Simulation summary

Formula & Case & Method & Remark & Result \\
\hline
Mo(110) (clean surface) & MoO2Cl2 adsorbed on a full inhibitor layer of isopropanol (bound by iPrOH → C3H7O* + ½ H2; 3.9 per nm²), less one molecule per cell,, cell footprint 1.54 nm², gas pressure set to 10 Pa & transition-state theory on r²SCAN+rVV10 & not checked against measurements; the inhibitors move aside, over an unknown barrier; with estimated vibrations & log10(θ) at adsorption-desorption equilibrium for the intact molecule, 400 °C, reactions ignored 0.0 \\
bare monoclinic-phase ZrO$_{2}$ (-111) substrate & O atom (in C5HF6O2; bonded to C, and to Zr of the surface; one of 2 alike) of reacted hexafluoroacetylacetone (enol) (split into C5HF6O2 (on Zr) and H (on O)), 0.75 nm⁻² coverage & HSE06 ΔSCF on r²SCAN+rVV10 geometries & its lab check passed, but had no case like this; other products may be lower & O 1s core ionization energy (relative to the vacuum level of the surface with no adsorbate, calibrated using one experimental peak) 537.40 eV; ΔE$_{B}$(O 1s) relative to the substrate line 2.22 eV \\
reaction Ir(CH2CHCH2)3(g) → Ir(s) + 3 CH2CCH2(g) + 3/2 H2(g) & - & RPBE//rev-vdW-DF2 & this method missed its lab check, putting depositions too far uphill & ΔE$_{elec}$ of reaction 2.78 eV; reaction free energy at 200 °C with each gas at 1 bar -0.44 eV; reaction free energy at 300 °C with each gas at 1 bar -1.00 eV; reaction free energy at 400 °C with each gas at 1 bar -1.55 eV \\
gaseous Sc(SiH3)Cl2 & name: dichloro(silyl)scandium & ωB97M-V//ωB97X-D3(BJ) & not checked against measurements; unsure, as CCSD(T) disagrees & first adiabatic ionization energy (cation relaxes to a rearranged structure) 7.81 eV \\
4H-SiC & Fe$_{\mathrm{Si}}$, 4H polytype, charge -1, spin 5/2, on the hexagonal site of Si, about C3v symmetry, nucleus: Si with 4 C at 1.85 to 1.89 Å, 3.09 Å from the atom with the most spin, mean of 3 alike & DFT-HSE06 & - & integrated spin magnetization in the atom's Voronoi volume 0.021 electrons; N$_{s}$↑ − N$_{s}$↓ in the atom's PAW sphere 0.002 electrons; spin-up minus spin-down p occupation in the atom's PAW sphere 0.004 electrons; d contribution to the site's PAW-sphere spin magnetisation 0.006 electrons \\
P-doped Σ3 (112)[1-10] symmetric tilt grain boundary of fcc Rh & interstitial dopant, areal concentration 5.65×10¹⁸ m⁻² & DFT-r2SCAN & - & shortest P-Rh contact 2.23 Å; minimum P-P distance 2.69 Å; Bader charge on the phosphorus solute 0.20 e; dilation normal to the GB plane relative to the clean GB 0.57 Å \\
Ge(100)-(2×1), with one Cl on each dimer atom & etch step (*Ge)2(*GeCl)GeCl + H2O(g) → (*Ge)2(*GeCl)Ge(OH) + HCl(g) (H2O replacing Cl), 1.28 nm² cell & HSE06-D3(BJ)//r²SCAN+rVV10 with a ωB97M-V cluster correction & r2SCAN+rVV10 missed its lab check on barriers & barrier height ΔE‡ above the adsorbed pre-reaction complex 0.89 eV; E$_{TS}$ (relative to separated reactants) 0.36 eV; backward activation energy E$_{a}$,b (adsorbed products as reference) 0.00 eV; effective barrier (largest energy rise from an earlier to a later state along the pathway, including desorption) 1.11 eV \\
the reaction COH* → OH* + C* on Ru/Si-terminated CsCl-type RuSi(110) & - & r²SCAN+rVV10//rev-vdW-DF2 & not checked against measurements & ΔE$_{rxn}$ (species adsorbed separately) -0.34 eV \\
bare Cu(111) & reaction Et2S2 → C2H5S* + C2H5S* (Et2S2 = diethyl disulfide), 0.88 nm² cell & r²SCAN+rVV10 & not checked against measurements & E(adsorbed products) − E(separated reactants) -2.94 eV \\
elementary step CH$_{3}$NC(CH$_{3}$)NCH$_{2}$* + * → CH$_{3}$NC(CH$_{3}$)NCH* + H* on Co(0001) & - & rev-vdW-DF2 & not checked against measurements & ΔE$_{rxn}$ (species adsorbed separately) -0.24 eV \\
bare W(110) slab & surface W atom (bonded to 10 W, and to N of the adsorbate; 0.1 Å above the adsorbate-free surface's top heavy atom) beside reacted SiMe3(NHSiMe3) (split into C5H16NSi2 (on W) and CH3 (on W)), 0.88 nm⁻² coverage & r²SCAN ΔSCF on r²SCAN+rVV10 geometries & its lab check passed, but had no case like this; other products may be lower & W 4f7/2 binding energy (referenced to the Fermi level, calibrated to one measured line) 31.32 eV; ΔE$_{B}$(W 4f7/2) relative to the substrate line -0.08 eV; ΔBE_initial(W 4f7/2) vs. substrate peak 0.08 eV; final-state component of the W 4f7/2 CLS (referenced to the substrate line) -0.16 eV \\
electron-impact ion-pair formation of C⁺ and Cl⁻ from gas-phase CCl & - & r²SCAN-D4//ωB97X-D3(BJ) & not checked against measurements & thermochemical threshold E$_{th}$(0 K) 12.40 eV \\